DFT results

| formula | space group | system | functional | remark | substitution energy [eV] |
|---|---|---|---|---|---|
| Ni8In2P | P4/mmm | sulfur-for-phosphorus substitution, sublattice concentration 1/4 | PET-OMAD-S (machine-learned potential) | - | 0.80 |
| ScNi2AsO6 | R3 | Cd substituting for Sc, 1 in 4 | HSE06 | doubtful: it includes the strain energy of another functional's geometry | 8.30 |
| Pb8STe7 | P-1 | Sb substituting for Pb (site 2 of 4), 1 in 16 | r2SCAN | - | 1.71 |
| ordered Ge0.6Si0.4 | I-4m2 | tin-for-silicon substitution (site 1 of 2), sublattice concentration 1/20 | r2SCAN | - | 0.30 |
| Ti3TaC | C2/m | silicon-for-carbon substitution, sublattice concentration 1/6 | PBEsol | - | 2.49 |
| LuHCl | - | C substituting for H in a sheet, 1 in 8 | SevenNet-0 (machine-learned potential) | - | 0.30 |
| BaSb3 | C2/m | bismuth-for-antimony substitution (3-fold site), sublattice concentration 1/24 | r2SCAN+SOC | doubtful: it includes the strain energy of another functional's geometry | 0.20 |
| Hf3Si3N8 | C2 | Ga substituting for Si (site 2 of 2), 1 in 6 | MACE-MPA-0 (machine-learned potential) | - | 1.17 |
| Cu3Sn | I4/mmm | lithium-for-copper substitution (site 2 of 2), sublattice concentration 1/24 | r2SCAN | - | -0.60 |
| D022 NbPd3 | I4/mmm | indium-for-niobium substitution, sublattice concentration 1/9 | rev-vdW-DF2 | doubtful: it includes the strain energy of another functional's geometry | 0.07 |
| 1T-VSe2 | P-3m1 | Sc substituting for V, 1 in 9 | SevenNet-0 (machine-learned potential) | doubtful: it includes the strain energy of another functional's geometry | -1.65 |
| ScMo3Fe8 | P3m1 | vanadium-for-molybdenum substitution (next to 12 Fe and 4 Mo), sublattice concentration 1/9 | PET-OMat-S (machine-learned potential) | - | -0.13 |